cuprite Cu2O: theory against experiment

Density. Calculations give 6.499 g/cm³ with DFT (LDA), 5.942 g/cm³ with DFT (PBE), 6.1 g/cm³ with optB86b-vdW, 6.21 g/cm³ with DFT (r2SCAN), 6.055 g/cm³ with hybrid DFT (HSE06), 6.3 g/cm³ with HSE06+D3, 6.28 g/cm³ with r2SCAN+rVV10, 6.3 g/cm³ with HSEsol, 6.272 g/cm³ with DFT (PBEsol), 6.2 g/cm³ with r2SCAN+U+rVV10 and 6.12 g/cm³ with r2SCAN+U. Experiment gives 6.104 g/cm³ (cuprite, from cell volume).

Formation energy. Calculations give -0.393 eV/atom with DFT (PBE), -0.384 eV/atom with DFT (PBEsol), -0.51 eV/atom with the RPA on formation and cohesion (on PBEsol's orbitals), -0.487 eV/atom with DFT (r2SCAN), -0.254 eV/atom with PBEsol+D3, -0.465 eV/atom with optB86b-vdW, -0.495 eV/atom with hybrid DFT (HSE06), -0.507 eV/atom with DFT (LDA), -0.334 eV/atom with SevenNet-l3i5+D3(BJ) (machine-learned potential), -0.425 eV/atom with SevenNet-l3i5 (machine-learned potential), -0.489 eV/atom with MACE-MPA-0 (machine-learned potential), -0.401 eV/atom with MACE-MPA-0+D3(BJ) (machine-learned potential), -0.502 eV/atom with HSEsol and -0.279 eV/atom with AM05. Measurements give -167.4 kJ/mol, or -0.5783 eV/atom (formation enthalpy, 298 K), -166.7 kJ/mol, or -0.5759 eV/atom (formation enthalpy, cubic, 298 K), -168.6 kJ/mol, or -0.5825 eV/atom (formation enthalpy, cubic) and -170 kJ/mol, or -0.59 eV/atom (formation enthalpy, 298 K).

Longitudinal speed of sound. Calculations give 4.537 km/s with PET-OMAD-S (machine-learned potential), 4.275 km/s with RPBE+D3, 4.637 km/s with r2SCAN+D3(BJ), 4.749 km/s with PET-MAD-S 1.6 (machine-learned potential), 4.464 km/s with optB88-vdW, 4.649 km/s with r2SCAN+rVV10, 4.681 km/s with PBEsol+SOC, 4.533 km/s with DFT (PBE), 4.503 km/s with PBE+D3(BJ), 4.864 km/s with CHGNet 0.3.0 (machine-learned potential), 4.683 km/s with DFT (PBEsol), 4.698 km/s with DFT (r2SCAN), 4.589 km/s with MACE-MPA-0 (machine-learned potential) and 4.845 km/s with DFT (LDA). Measurements give 4.5 km/s (single crystal).